Task: estimate the r2SCAN+rVV10 result for the band of the torsion of OH bonded to Si (mixed with the antisymmetric Ru-C stretch of C bonded to O and Ru; one mode per cell) at the reacting site after the step Ru(chd)(CO)3 → Ru(chd)(CO)2* + CO (chd = 1,3-cyclohexadiene) on α-cristobalite SiO2(101) surface with 4.9 single silanol groups per nm² (in-plane cell area of 1.6 nm²) (remark: such values missed their lab check in r2SCAN+rVV10; the product may have lower forms).
Answer: vibrational frequency in the harmonic approximation 528 cm-1